Calculated properties

Substitutional Au on the Ga site in monoclinic GaAl7N8 in Cm (an ordered alloy) was studied in r2SCAN meta-GGA, where its nearest-neighbor Au-N distance (charge state -1) equals 2.18 Å, its displacement of Au from the lattice site in charge state -1 equals 0.17 Å, its nearest-neighbor Au-N distance (charge state -2) equals 2.20 Å and its displacement of Au from the lattice site in charge state -2 equals 0.25 Å. Substitutional Au on the B site in monoclinic Al7BN8 in Cm (an ordered alloy) was studied in r2SCAN meta-GGA (remark: this charge state isn't settled), where its nearest-neighbor Au-N distance (charge state +1) equals 2.11 Å, its displacement of Au from the lattice site in charge state +1 equals 0.33 Å, its nearest-neighbor Au-N distance (charge state 0) equals 2.10 Å and its displacement of Au from the lattice site in charge state 0 equals 0.27 Å.